Simulation summary

## a-SiO2 terminated by OH at an areal density of 4.1 nm⁻², band of the Hf-N stretch of N bonded to two C and Hf (mixed with the rock of CH3 bonded to N; symmetric N-C stretch of CH3 bonded to N; one mode per cell) at the reacting site before the step O-H* + (O)2Hf(C5H5)(NMe2)* → (O)3Hf(C5H5)* + HNMe2 (earlier: HfCp(NMe2)3 binds at O-H and loses NMe2 as HNMe2, then the grafted group loses NMe2 as HNMe2 to another O-H), 1.5 nm² surface cell
rev-vdW-DF2 results
remark: one small patch, and a learned potential made the glass
average interatomic distance in the bonds that stretch: 2.015 Å